| crystal | space group | system | method | surface energy γ [J/m2] |
|---|---|---|---|---|
| MoGa2 | Fddd | (100) surface | r²SCAN | 1.62 |
| B19 MoIr | Pmma | (101) surface | r²SCAN | 3.22 |